DFT results

Calculations on an In atom (bonded to 6 O at 2.13 to 2.43 Å) in a-InGaZnO4 (low density, 4.75 g/cc) (defect-free, quenched sample 3) with DFT (r2SCAN) (remark: such values missed their lab check, which had only other elements; a learned potential made the glass; the sign means little, as η is near 1) yield an indium-115 quadrupolar coupling C_Q of 98 MHz and a η (EFG) of 0.94.